Calculated properties

Task: estimate the G0W0@ωB97X-D3(BJ)//ωB97X-D3(BJ) result for gaseous Hf(MeCp) (name: (methylcyclopentadienyl)hafnium) (remark: not checked against measurements).
Answer: E_B of occupied level 13 (numbered from the HOMO, degenerate levels grouped) 17.9 eV, E_B of occupied level 14 (numbered from the HOMO, degenerate levels grouped) 18.3 eV, E_B of occupied level 15 (numbered from the HOMO, degenerate levels grouped) 21.6 eV, E_B of occupied level 16 (numbered from the HOMO, degenerate levels grouped) 22.7 eV, E_B of occupied level 17 (numbered from the HOMO, degenerate levels grouped) 24.1 eV and E_B of occupied level 18 (numbered from the HOMO, degenerate levels grouped) 27.2 eV